Computed values

BaMg2FeH8 (P-3m1) / PBEsol+DMFT / highest long-lived on-site d-electron moment in the paramagnetic (PM) phase 0.033 μB / maximum instantaneous local moment of a d shell 1.306 μB
(001) Pt₆Cu₅Sb surface (Immm), slab thickness = 11.9 Å / r²SCAN / work function 5.10 eV
(001) Mg₂Pd₄Sn₃ surface (C2/m), slab thickness = 9.1 Å / SevenNet-l3i5 (machine-learned potential) / γ_surf 0.56 J/m²
IrRhAl4, (010) film, about 7 Å thick (on the ordered crystal's own axes), with Pt for the outermost Al / HISS / density of states within about 0.2 eV of the Fermi energy 0.416 states/eV per atom